Task: estimate the DD-r2SCAN result for substitutional gold on the silicon site in 3C-SiC in F$\bar{4}$3m (global-minimum configuration found for each charge state) (remark: the spin is unsure; not checked against measurements).
Answer: transition level above valence band (0/-1) 1.86 eV, pressure coefficient of the transition level's height above the valence band (0/-1) 4 meV/GPa and pressure coefficient of the transition level's depth below the conduction band (0/-1) -6 meV/GPa

Q: What does HSE give for interstitial boron in α-quartz SiO$_{2}$ in P3$_{2}$21 (M$_{tot}$ = 1 μ_B at q = 0, M$_{tot}$ = 0 μ_B at q = -1, metastable state at q = 0) (remark: one charge is never the lowest (negative U))?
A: The transition level above valence band (0/-1) is 4.33 eV and the transition level below conduction band (0/-1) is 3.49 eV.

Task: estimate the HSE result for a zinc–hydrogen defect pair (Zn$_{\mathrm{Al}}$–H$_{\mathrm{i}}$) in alpha-Al$_{2}$O$_{3}$ (μ$_{tot}$(q = +1) = 1 μB, μ$_{tot}$(q = 0) = 0 μB).
Answer: transition level above valence band (+1/0) 0.56 eV and transition level below conduction band (+1/0) 7.55 eV

Task: estimate the G₀W₀@r2SCAN + r2SCAN relaxation energies result for interstitial Pd in cubic La2O3 in Ia-3 (remark: a lower state may be missing; less sure for a partly filled d or f shell; r2SCAN misplaces the host's 4f levels; the host's gap may be too narrow; not converged with the cell's size; not checked against measurements).
Answer: transition level above valence band (+2/0) 2.13 eV

Q: What does r2SCAN+rVV10 with HSE06 band edges give for Ta on Mg's site in MgZnSe2 in P-4m2 (an ordered alloy) (remark: spin-orbit coupling matters here, and is left out; less sure for a partly filled d or f shell; the host's gap may be too narrow)?
A: The transition level above valence band (+2/+1) is 1.30 eV and the transition level below conduction band (+2/+1) is 1.65 eV.

Q: What does PBEsol on r2SCAN geometries give for Ir interstitial in a-Ta$_{3}$N$_{5}$ (mean over the most stable site of each cell) (remark: not checked against measurements; a learned potential made the glass)?
A: The transition level above valence band (+3/+1) is 0.79 eV.

Task: estimate the G₀W₀@r2SCAN + r2SCAN relaxation energies result for interstitial Ag in PbZrO3 in Pbam (remark: a lower state may be missing; less sure for a partly filled d or f shell; the carriers may be the host's own; the host's gap is unsure; not converged with the cell's size; not checked against measurements).
Answer: transition level above valence band (+3/+1) 0.69 eV and transition level above valence band (+1/-1) 3.46 eV

Q: What does G₀W₀@r2SCAN + r2SCAN+rVV10 relaxation energies give for substitutional silver on the arsenic site in monoclinic As$_{2}$Te$_{3}$ (Wyckoff letter i, multiplicity 4, bonded to 6 Te, mean bond length 2.87 Å) (remark: spin-orbit coupling matters here, and is left out; less sure for a partly filled d or f shell; not converged with the cell's size; not checked against measurements)?
A: The transition level above valence band (-1/-2) is 0.29 eV.

Q: What does HISS give for substitutional iridium on the zirconium site in monoclinic ZrO$_{2}$ (μ$_{tot}$(q = +1) = 2 μB, μ$_{tot}$(q = 0) = 1 μB) (remark: the spin is unsure; this method missed its lab check)?
A: The transition level above valence band (+1/0) is 2.08 eV and the transition level below conduction band (+1/0) is 4.06 eV.

Q: What does G₀W₀@r2SCAN + r2SCAN relaxation energies give for interstitial Ru in GaAl3P4 in P-43m (an ordered alloy) (remark: a lower state may be missing; less sure for a partly filled d or f shell; not converged with the cell's size; not checked against measurements)?
A: The transition level above valence band (+2/+1) is 0.95 eV.

Task: estimate the r²SCAN result for O on N's site next to a vacancy of N in β-Si3N4 in P63/m (on the N site with 3 Si neighbours at a mean 1.73 Å and the N site with 3 Si neighbours at a mean 1.74 Å, net spin 1 μB at charge -1 and 0 μB at charge -2) (remark: this method missed its lab check).
Answer: transition level above valence band (-1/-2) 3.61 eV and transition level below conduction band (-1/-2) 1.38 eV

Task: estimate the r2SCAN+rVV10 with spin–orbit coupling result for Al_ad on free-standing ML SnO (remark: the same atoms are lower as another defect; an unsure charge correction; such values missed their lab check).
Answer: transition level above valence band (-1/-2) 4.03 eV, transition level below conduction band (-1/-2) -0.62 eV and transition level relative to the vacuum level (-1/-2) -1.83 eV

Task: estimate the HISS result for substitutional nitrogen on the oxygen site in zircon-type ZrSiO$_{4}$ (M$_{tot}$ = 0 μ_B at q = +5, M$_{tot}$ = 1 μ_B at q = +4, metastable state at q = +4) (remark: it has rearranged away from the named sites; the same atoms are lower as another defect; an unsure charge correction; this method missed its lab check).
Answer: transition level above valence band (+5/+4) 2.63 eV and transition level below conduction band (+5/+4) 4.78 eV

Q: What does HSE give for Ti on B's site in BN in F-43m (net spin 1 μB at charge 0 and 2 μB at charge -1)?
A: The transition level above valence band (0/-1) is 5.42 eV and the transition level below conduction band (0/-1) is 0.37 eV.

Task: estimate the DD-RSH-CAM result for substitutional ruthenium on the magnesium site in ordered Mg$_{0.25}$Zn$_{0.75}$Se in P$\bar{4}$3m (atomically ordered alloy) (remark: less sure for a partly filled d or f shell).
Answer: transition level above valence band (0/-1) 2.48 eV and transition level below conduction band (0/-1) 0.89 eV

Task: estimate the G₀W₀@r2SCAN + r2SCAN relaxation energies result for substitutional gallium on the calcium site in fluorite CaF$_{2}$ (remark: a charge may not be stable; an unsure finite-size correction; the host's gap may be too narrow; not converged with the cell's size; not checked against measurements).
Answer: transition level above valence band (-1/-3) 10.98 eV and transition level above valence band (-3/-4) 10.96 eV